formula; symmetry; theory; ρ [g/cm^3]; energy above the lowest-energy combination of other phases [meV/atom]; crystal binding energy relative to isolated atoms [eV atom⁻¹]; DOS at EF [per eV per atom]
Sc2PbTe; R-3m; r2SCAN+rVV10; 6.81; 22; 4.46; 0.19